First-principles data

According to r2SCAN's bands fitted to HSE06's (without spin-orbit coupling), rhombohedral SnGeTe₂ (space group R3m, #160) (temperature: 600, bands: hse06, carriers: holes, doping: 19) has an Eg (HSE06) of the input bands of 0.57 eV.